Calculated properties

the sulfur-containing Σ = 3 (112)[1-10] symmetrical tilt boundary in face-centred cubic Ir (substituted for Ir, areal solute concentration 2.76 atoms/nm²) was studied in PBEsol + Landauer transport (remark: the same calculation in r2SCAN missed its lab check on pure metals' clean boundaries; may not be converged), where its specific resistance added to the clean boundary's equals 0.114 fΩ m², its specific resistance equals 0.676 fΩ m², its mean electron reflection probability equals 57.6 % and its Landauer conductance per area equals 0.8515 ×10¹⁵ S/m². C-doped Σ5 (210)[001] symmetric tilt grain boundary in fcc Cu (interstitial solute, 7.0×10¹⁴ atoms/cm²) was studied in r2SCAN + Landauer transport (remark: this method missed its lab check on pure metals' clean boundaries), where its specific resistance added to the clean boundary's equals 0.495 fΩ m², its specific resistance equals 0.637 fΩ m², its mean electron reflection probability equals 42.4 % and its Landauer conductance per area equals 0.6658 ×10¹⁵ S/m². Within PBEsol + Landauer transport, Cl occupying the Al sublattice at the Σ9 (221)[1-10] symmetric tilt boundary of CsCl-structured NiAl (solute coverage 1.35 atoms/nm²) (remark: the same calculation in r2SCAN missed its lab check on pure metals' clean boundaries; a lower structure may exist; may not be converged) is found to have a specific resistance added to the clean boundary's of 0.030 fΩ m², a specific resistance of 1.09 fΩ m², a mean electron reflection probability of 53.7 % and a Landauer conductance per area of 0.4925 ×10¹⁵ S/m². S at the symmetric (10-12)[1-210] tilt GB in Ru (hcp) (substituted for Ru, areal solute concentration 5.84 atoms/nm²) was studied in r2SCAN + Landauer transport (remark: this method missed its lab check on pure metals' clean boundaries; may not be converged), where its specific resistance added to the clean boundary's equals -0.060 fΩ m², its specific resistance equals 0.484 fΩ m², its mean electron reflection probability equals 45.7 % and its Landauer conductance per area equals 0.9448 ×10¹⁵ S/m². Within PBEsol + Landauer transport, O at the Σ17 (530)[001] symmetric tilt grain boundary in bcc Mo (interstitial, 3.46 solute atoms per nm²) (remark: the same calculation in r2SCAN missed its lab check on pure metals' clean boundaries; the solute changed the boundary's structure; may not be converged) is found to have a specific resistance added to the clean boundary's of 0.22 fΩ m², a specific resistance of 1.03 fΩ m², a mean electron reflection probability of 56.0 % and a Landauer conductance per area of 0.5434 ×10¹⁵ S/m². Within LAK + Landauer transport, C solute at the Σ9 (221)[1-10] STGB in fcc Rh (interstitial solute, 1.15×10¹⁴ atoms/cm²) (remark: the same calculation in r2SCAN missed its lab check on pure metals' clean boundaries; may not be converged) is found to have a specific resistance added to the clean boundary's of 0.027 fΩ m², a specific resistance of 0.424 fΩ m², a mean electron reflection probability of 49.1 % and a Landauer conductance per area of 1.158 ×10¹⁵ S/m². Al in place of Si at the (011) twin boundary in C54-phase TiSi2 (solute density 3.53 per nm², axis labels chosen so that a < b < c) was studied in PBEsol + Landauer transport (remark: the same calculation in r2SCAN missed its lab check on pure metals' clean boundaries; the solute hardly binds there; the solute's site lies off the boundary plane; may not be converged), where its specific resistance added to the clean boundary's equals 0.135 fΩ m², its specific resistance equals 0.918 fΩ m², its mean electron reflection probability equals 35.9 % and its Landauer conductance per area equals 0.3914 ×10¹⁵ S/m². Within r2SCAN + Landauer transport, the L12 Al3Sc Σ5 (310)[001] symmetric tilt boundary with Cu replacing Al (solute coverage 0.95 atoms/nm²) (remark: this method missed its lab check on pure metals' clean boundaries; may not be converged) is found to have a specific resistance added to the clean boundary's of 0.030 fΩ m², a specific resistance of 1.82 fΩ m², a mean electron reflection probability of 51.3 % and a Landauer conductance per area of 0.2817 ×10¹⁵ S/m². Within r2SCAN + Landauer transport, the MnP-type NiSi (110) twin boundary with Co in place of Ni (solute coverage 1.47 atoms/nm²) (remark: this method missed its lab check on pure metals' clean boundaries; the solute hardly binds there; the solute's site lies off the boundary plane; may not be converged) is found to have a specific resistance added to the clean boundary's of -0.020 fΩ m², a specific resistance of 1.15 fΩ m², a mean electron reflection probability of 41.1 % and a Landauer conductance per area of 0.3566 ×10¹⁵ S/m². substitutional Al on the Ru site at the Σ7(321)[-111] symmetric tilt grain boundary in CsCl-type RuAl (solute coverage 3.0 atoms/nm²) was studied in PBEsol + Landauer transport (remark: the same calculation in r2SCAN missed its lab check on pure metals' clean boundaries; may not be converged), where its specific resistance added to the clean boundary's equals 0.34 fΩ m², its specific resistance equals 1.41 fΩ m², its mean electron reflection probability equals 65.9 % and its Landauer conductance per area equals 0.4666 ×10¹⁵ S/m².